Simulation summary

We ran DFT (r2SCAN) on Cu2RuGa (space group P4/mmm) and found that its minimum Cu–Cu interatomic distance is 2.54 Å and its distance between the nearest ruthenium and gallium atoms is 2.54 Å.
We ran r²SCAN+rVV10 on Sb4SeSn5 (space group I4/mmm, tetragonal) and found that its ρλ along the worst axis is 15.6 ×10⁻¹⁶ Ω m².
When InLa4Sb2 (space group I-42d, tetragonal) is calculated with r²SCAN+rVV10, the La 5d orbital occupancy per atom is 2.1, the band center ε_5d − EF of occupied La states is -1.91 eV, the La 4f orbital occupancy per atom is 0.1, the band center ε_4f − EF of occupied La states is -1.47 eV, the In 5s orbital occupancy per atom is 1.2 and the band center ε_5s − EF of occupied In states is -5.25 eV.
When CaNiO8Pd3 (space group R-3m, rhombohedral) is calculated with r²SCAN+U shifted to the HSE06 gap, the refractive index at 589 nm (E ⊥ c) is 2.68 and the c-axis refractive index at 589 nm is 2.23.
When FeLa2Mg4Pt (space group Amm2, orthorhombic) is calculated with DFT (r2SCAN), the Vzz(Fe) is 8.65 ×10²¹ V/m² and the iron electric field gradient (EFG) asymmetry parameter is 0.55.
We ran r²SCAN+rVV10 on CLa4Se3 (space group P2/c, monoclinic) and found that its ρλ along the worst axis is 42.1 ×10⁻¹⁶ Ω m².
When Hf4NO (space group P2_1/c, monoclinic) is calculated with DFT (r2SCAN), the absorptive part of the interband relative permittivity at 3 eV is 11 and the absorptive part of the interband relative permittivity at 5 eV is 7.7.
When Sr2ScTaO6 (space group P21/c) is calculated with r²SCAN shifted to the HSE06 gap, the direct absorption onset at α = 1 μm⁻¹ is 5.30 eV, the calculated offset of the absorption onset above the band gap is 0.19 eV, the direct absorption onset at α = 10 μm⁻¹ is 5.58 eV, the absorption coefficient at 589 nm from direct transitions is 0.00 per μm and the ideal solar conversion efficiency of a 0.5 micron thick PV cell without phonon-assisted absorption is 0.0 %.
We ran DFT (r2SCAN) on C6Nb5Ta (space group C2/m, monoclinic) and found that its Drude plasma frequency is 6.76 eV, its Fermi-surface rms average of vF is 7.78 ×10⁵ m/s, its ρλ is 8.63 ×10⁻¹⁶ Ω m², its lowest Drude plasma frequency is 6.55 eV, its largest principal value of ωp is 6.93 eV and its ρ0λ along the best axis is 8.22 ×10⁻¹⁶ Ω m².
We ran r²SCAN+rVV10 on AsKS4Yb (space group P2_1/m, monoclinic) and found that its volume is 25 Å3/atom.
When MnSb2Se4 (space group C2/m, monoclinic) is calculated with r²SCAN+rVV10, the stiffness matrix element C44 is 2.6 GPa, the stiffness matrix element C55 is 15.4 GPa, the stiffness matrix element C66 is 32.9 GPa, the stiffness matrix element C15 is -3.4 GPa, the stiffness matrix element C25 is 0.1 GPa and the stiffness matrix element C35 is -0.4 GPa.
When Ni2RbSe3 (space group R-3m, rhombohedral) is calculated with DFT (r2SCAN), the electron mass m* in the basal (ab) plane is 0.31 mₑ and the me* along c is 0.94 mₑ.
When BaCaNi3 (space group P3m1, trigonal) is calculated with r²SCAN+rVV10, the volume-normalized absorption cross section of a small nanosphere in water (400–700 nm) is 26 μm²/μm³ and the volume-normalized absorption cross section of a small nanosphere in water (700–1350 nm) is 7.5 μm²/μm³.
We ran DFT (r2SCAN) on Ge2Ni8P (space group Immm, orthorhombic) and found that its CIELAB lightness is 79, its color coordinate a* is 0.00, its CIE 1976 b* coordinate is 9 and its CIE 1976 a,b chroma is 9.
When C12H16CaCl2N4O4 (space group C2/c) is calculated with r²SCAN+rVV10, the distance between the nearest oxygen and hydrogen atoms is 0.98 Å, the distance between the nearest nitrogen and hydrogen atoms is 1.02 Å, the distance between the nearest carbon and hydrogen atoms is 1.08 Å, the distance between the nearest carbon and oxygen atoms is 1.25 Å, the distance between the nearest carbon and nitrogen atoms is 1.32 Å and the minimum C–C interatomic distance is 1.39 Å.
We ran DFT (r2SCAN) on CaCr2O8Pb (space group P-3m1, trigonal) and found that its volume is 16 Å3/atom.
We ran DFT (r2SCAN) on HfIr7 (space group Fm-3m, cubic) and found that its Vzz(Hf) is 0.00 ×10²¹ V/m².
We ran DFT (r2SCAN) on Co7Ge4 (space group P-6m2, hexagonal) and found that its D(EF) is 0.64 per eV per atom.
We ran DFT (r2SCAN) on Ga5PdSr2 (space group Cmcm, orthorhombic) and found that its Pd 4d orbital occupancy per atom is 9.5, its band center ε_4d − EF of occupied Pd states is -2.89 eV, its Ga 4s orbital occupancy per atom is 1.2, its band center ε_4s − EF of occupied Ga states is -6.13 eV, its Ga 4p orbital occupancy per atom is 2.3 and its band center ε_4p − EF of occupied Ga states is -2.90 eV.
When AtCa2N2 (space group C2/c, monoclinic) is calculated with DFT (r2SCAN), the mean Bader basin volume V_Bader of Ca is 13.8 Å^3, the mean Bader basin volume V_Bader of N is 15.9 Å^3 and the mean Bader basin volume V_Bader of At is 46.7 Å^3.
When AgSe2Te (space group Pmn2_1, orthorhombic) is calculated with r²SCAN+rVV10, the bulk modulus B is 29 GPa.
We ran DFT (r2SCAN) on La2RhPdGe4 (space group Amm2) and found that its N_5d(EF) of La in states/(eV·La atom) is 0.58, its N_4f(EF) of La in states/(eV·La atom) is 0.096, its N_4d(EF) of Rh in states/(eV·Rh atom) is 0.47, its N_4d(EF) of Pd in states/(eV·Pd atom) is 0.30, its N_4s(EF) of Ge in states/(eV·Ge atom) is 0.070 and its N_4p(EF) of Ge in states/(eV·Ge atom) is 0.35.
We ran DFT (r2SCAN) on AgFeLa2N (space group P4/mmm, tetragonal) and found that its N_5d(EF) of La in states/(eV·La atom) is 0.91, its N_4f(EF) of La in states/(eV·La atom) is 0.12, its N_3d(EF) of Fe in states/(eV·Fe atom) is 0.44, its N_4d(EF) of Ag in states/(eV·Ag atom) is 0.075 and its N_2p(EF) of N in states/(eV·N atom) is 0.057.
When NiS4TiV (space group Cm, monoclinic) is calculated with r²SCAN shifted to the HSE06 gap, the calculated offset of the absorption onset above the band gap is 0.33 eV, the direct absorption onset at α = 10 μm⁻¹ is 1.15 eV, the absorption coefficient at 589 nm from direct transitions is 35 per μm and the ideal solar conversion efficiency of a 0.5 micron thick PV cell without phonon-assisted absorption is 18.6 %.